DFT results

* CrFe (Cmme): r2SCAN formation energy 0.19 eV per atom
* Rb12NpO7 (R-3): r2SCAN+rVV10 formation energy -1.51 eV per atom